First-principles data

Y3Au2Zn3, (010) film, about 10 Å thick (on the ordered crystal's own axes) | hybrid DFT (HSE06) | theoretical bandgap 0.0 eV
Ag2GeS2Te (space group Imm2, #44), (010) surface plane, 5.9 Å thick | HISS | theoretical bandgap 1.6 eV
Nb4C2SiGe (space group P-6m2, #187), (11-20) surface plane, 6.4 Å thick | hybrid DFT (HSE06) | theoretical bandgap 0.0 eV
Mo3S2Se4 (space group Cm, #8), 2D sheet, 1L | HISS | theoretical bandgap 2.0 eV
Sc3SiTe2 (space group C2/m), (010) surface, 6.0 Å film | HSE12 | theoretical bandgap 0.0 eV
MnFe3Au8Zn4 (space group Pm-3m) | MS2 | theoretical bandgap 0.0 eV
TiNbVIr, thin (110)-oriented layer, about 13 Å thick, with ruthenium in place of the outermost iridium | hybrid DFT (HSE06) | theoretical bandgap 0.0 eV
Cs2LiAgTiTe4 (space group P2) | DFT (LDA) | theoretical bandgap 1.2 eV